1. LaSc2Si4 [Immm], -0.5% biaxial strain in the (001) plane: MACE-MPA-0 (machine-learned potential) V/N 19.4 Å³/atom